First-principles data

PBE0-D3(BJ)//ωB97X-D3(BJ) predicts that the gas-phase dissociative electron attachment e⁻ + HfCp2H → HfCp2 + H⁻ (remark: not checked against measurements; a ground state's spin is unsure) has a minimum energy thermochemically required for the reaction at 0 K of 2.64 eV.
RPBE//rev-vdW-DF2 gives the reaction ZnCl* → Zn* + Cl* on W(110) (remark: this method puts whole depositions too far uphill) a reaction energy at infinite separation of the adsorbed species of -0.43 eV.
r²SCAN on r²SCAN+rVV10 geometries predicts that reacted W(CO)6 (turned into C6H2NO6W (with NH2 from the slab, on Si)) on (0001) surface of β-Si₃N₄ with NH₂ and NH coverages of 6.0 and 6.0 nm⁻² (coverage = 0.67/nm2) (remark: other products may be lower) has an adsorbate-induced vacuum level shift relative to the adsorbate-free surface of 1.32 eV.
harmonic transition-state theory on RPBE//rev-vdW-DF2 predicts that the reaction Ru(CH2CHCH2)2(cod)* → Ru(CH2CHCH2)(cod)* + CH2CHCH2* on Ru(0001) (cod: 1,5-cyclooctadiene) (remark: it probably has a faster way to split; only an estimate, as no saddle converged; the reactant is unbound in this method, so this means little) has a 200 °C forward rate constant, log10(k/s⁻¹) of 9.5, a 300 °C forward rate constant, log10(k/s⁻¹) of 10.2 and a 400 °C forward rate constant, log10(k/s⁻¹) of 10.7.
transition-state theory on PBEsol predicts that an individual Cu adatom on a one-atom-thick Co overlayer lattice-matched to its Cu(111) substrate (remark: not checked against measurements; the added element's arrangement is assumed; only a scale, as the barrier is under 3 kT) has a single-path hopping rate in the most favorable direction at 25 °C of 2.3e+11 s⁻¹, a single-path hopping rate in the most favorable direction at 100 °C of 3.6e+11 s⁻¹, a single-path hopping rate in the most favorable direction at 250 °C of 5.9e+11 s⁻¹ and a single-path hopping rate in the most favorable direction at 400 °C of 7.7e+11 s⁻¹.
LDA predicts that wurtzite-type GaN with magnesium substituted on 6.25% and tungsten on 2.08% of the cation sites (zero pressure, one Ga₄₄Mg₃WN₄₈ SQS) (remark: not checked against measurements) has a longitudinal sound velocity v33^D of 7.79 km/s.
r2SCAN gives an In atom (bonded to 6 O; to 5 O without the defect; 2.72 Å from the defect) at interstitial H (charge +1; as a hydroxyl; nearest metals Zn at 2.4 Å, Zn at 2.5 Å, In at 2.7 Å, Ga at 3.5 Å and In at 3.6 Å) in amorphous InGaZnO4 of low density (5.24 g/cm³) (remark: not checked against measurements; a learned potential made the glass; without the cell's charged background, about 0.2 eV higher per unit of positive charge; with the core hole its sign may differ) an initial-state ΔBE(In 1s) vs. the In mean in the defect-free film of -0.02 eV and a change in the atom's initial-state In 1s binding energy on introducing the defect of 0.15 eV.
HSE06 on r²SCAN geometries gives an O atom (bonded to 2 In, 1 Ga and 1 Zn; 2.96 Å from the defect) at an O vacancy (charge 0; the missing O was bonded to 3 In and 1 Zn; nearest metals In at 1.8 Å, In at 2.0 Å, Zn at 2.1 Å, In at 2.6 Å and Ga at 3.3 Å) in a-InGaZnO (In:Ga:Zn = 2:1:1) (remark: such values missed their lab check; a learned potential made the glass) a ¹⁷O quadrupolar coupling constant C_Q of -5.92 MHz.
r²SCAN+rVV10 predicts that SiMe3(NHSiMe3) adsorbed on dried amorphous SiO2, with strained, exposed Si and 1.4 free OH per nm² (coverage 0.69 per nm², intact) (remark: one small patch, and a learned potential made the glass; the surface is metastable, as it has a lower form) has a net charge of the adsorbed species by Bader partitioning of 0.09 e and an adsorption-induced vacuum level shift of -1.13 eV.
ωB97M-V//ωB97X-D3(BJ) predicts that gaseous SiHI (name: iodosilylene) has a ΔE_relax (cation, neutral geometry → cation geometry) of -0.23 eV and an energy change of the anion on relaxation from the neutral geometry of -0.18 eV.
r²SCAN on r²SCAN+rVV10 geometries predicts that the reaction B-O + HF → B-F + H-O of one molecule with one B-O bond in borophosphosilicate glass with three B and two P to 14 Si (modelled as Si28B6P4O75) (at one 1.36 Å bond picked as typical, with the attacked B bonded to 3 O, and the leaving O to 1 B and 1 Si at an angle of 124° to the bond) (remark: the same calculation in r2SCAN+rVV10 missed its lab check on reaction energies; the glass is a bond-switching model; the attacked bond doesn't fully break) has a reaction energy relative to the gas-phase molecule and the pristine glass (negative = exothermic) of -0.15 eV.
a collision-limit estimate on ωB97M-V//PBE0-D3(BJ) with Lindemann falloff predicts that the gas-phase reaction RuCl2(CO)3 → RuCl2(CO)2 + CO (remark: not checked against measurements) has a log10 of an upper bound on the rate constant in s⁻¹ at 300 °C, in 100 Pa of N₂ of 4.4.
ωB97X-D3(BJ) predicts that gaseous Sb(CF3)3 (name: tris(trifluoromethyl)antimony) has a Hirshfeld partial charge on antimony of 0.33 e and a Hirshfeld charge on each trifluoromethyl ligand of -0.11 e.
r2SCAN gives polar orthorhombic (Pca21) HfO2 with La on 12.5% of the cation sites, Ce on 6.25% of the cation sites and compensating vacancies on 3.12% of the O sites (stress-free, one quasi-random Hf26La4Ce2O62 cell) (remark: not checked against measurements; the polar phase is strongly distorted) an average high-frequency dielectric constant ε∞ of 4.80.
r²SCAN + T-matrix and Boltzmann transport predicts that Sn on C's site in 3C-SiC (F-43m) (neutral, 1e20 defects/cm³) (remark: this method missed its lab check; may not be converged in the phonon mesh) has a phonon thermal conductivity kph at room temperature for a Casimir length of 20 nm of 28.1 W/(m K), a phonon thermal conductivity kph at room temperature for a Casimir length of 100 nm of 58.5 W/(m K) and a phonon thermal conductivity kph at room temperature for a Casimir length of 1000 nm of 90.5 W/(m K).
HSE06 gives V_Ga–3H near the a-Al₂O₃/a-InGaZnO₄ interface (in the amorphous InGaZnO₄, 0.4 Å away from interface 1) (remark: one site in one model) a net spin moment, q = 0 of 0.00 μ_B.